DFT results

Rb11O5Br (C2/m, #12)
functional: r²SCAN+rVV10
m_e* (DOS): 0.44 m_e
effective density of states in the conduction band at 300 K: 7.4e+18 cm⁻³
energy of the next conduction band above the lowest one: 1.82 eV
m_h: 2.7 m_e
m_dh*: 4.9 m_e
effective density of states for holes at T = 300 K: 2.7e+20 cm⁻³

Na2MgHfO4 (P2/m, #10)
functional: DFT (r2SCAN)
m_e* (DOS): 2.1 m_e
effective density of states in the conduction band at 300 K: 7.5e+19 cm⁻³
energy of the next conduction band above the lowest one: 0.65 eV
m_h: 2.5 m_e
m_dh*: 5.1 m_e
effective density of states for holes at T = 300 K: 2.9e+20 cm⁻³

CsRbZnSn (P21/m, #11)
functional: DFT (r2SCAN)
m_e* (DOS): 1.3 m_e
effective density of states in the conduction band at 300 K: 3.8e+19 cm⁻³
energy of the next conduction band above the lowest one: 0.49 eV
m_h: 1.9 m_e
m_dh*: 3.8 m_e
effective density of states for holes at T = 300 K: 1.9e+20 cm⁻³

CaLaGa3O7 (Cmm2, #35)
functional: DFT (r2SCAN)
m_e* (DOS): 0.41 m_e
effective density of states in the conduction band at 300 K: 6.7e+18 cm⁻³
energy of the next conduction band above the lowest one: 1.29 eV
m_h: 2.3 m_e
m_dh*: 2.9 m_e
effective density of states for holes at T = 300 K: 1.3e+20 cm⁻³